DFT results

r²SCAN on HSE06 geometries predicts that substitutional rhenium on the silicon site (Re_Si) in 4H-silicon carbide (4H polytype, charge +2, spin 1/2, on the quasi-cubic site of Si, about C1 symmetry, nucleus: C with 3 Si at 1.92 to 1.94 Å and 1 Re at 1.94 Å, 1.94 Å from the atom with the most spin) has a net spin on the atom (in its Voronoi cell) of 0.028 electrons. PBEsol on HSE06 geometries predicts that F on O's site next to Y on Hf's site in monoclinic HfO2 (space group P21/c) (charge -1, spin 1/2, on the O site with 3 Hf at a mean 2.08 Å, about C1 symmetry, nucleus: Y with 6 O at 2.15 to 2.33 Å and 1 F at 2.24 Å, part of the defect, 4.22 Å from the atom with the most spin) has a net spin on the atom (in its Voronoi cell) of 0.001 electrons. PBEsol on HSE06 geometries gives substitutional aluminum on the zirconium site neighboring substitutional nitrogen on the oxygen site (Al_Zr–N_O) in HZO (HfZrO4) (space group Pc, No. 7) (polar orthorhombic phase, Hf and Zr in alternate (001) planes, charge +1, spin 1/2, on the O site with 1 Hf and 2 Zr at a mean 2.11 Å, about C1 symmetry, nucleus: Hf with 7 O at 2.05 to 2.27 Å, 3.06 Å from the atom with the most spin) a net spin on the atom (in its Voronoi cell) of 0.011 electrons. DD-PBE0 on HSE06 geometries predicts that substitutional gallium on the tin site neighboring a vacancy on the oxygen sublattice (Ga_Sn–V_O) in rutile tin dioxide (space group P42/mnm, No. 136) (charge +2, spin 1/2, about Cs symmetry, nucleus: Sn with 6 O at 2.04 to 2.08 Å, 4.7 Å from the atom with the most spin) has a net spin on the atom (in its Voronoi cell) of 0.000 electrons. PBEsol on HSE06 geometries gives a copper interstitial defect (Cu_i) in silicon (Si) (charge 0, spin 1/2, about Td symmetry, nucleus: Cu with 10 Si at 2.42 to 2.76 Å, part of the defect and with the most spin) (remark: probably depends on the cell's size) a net spin on the atom (in its Voronoi cell) of 0.092 electrons.